| formula | symmetry | system | theory | result |
|---|---|---|---|---|
| TaW₃C₂N₂ | Pmm2 | biaxial ε∥ = +1%, (001) plane | DFT (PBEsol) | lattice constant a 2.935 Å; lattice constant b 5.719 Å; lattice constant c 4.997 Å; density 15.53 g/cm³; mean distance to the nearest neighbour 2.189 Å; shortest distance from N to its first shell of neighbours 2.180 Å |
| Zn2SSe | R3m | - | DFT (PBEsol) | mean electron mass 0.13 electron masses |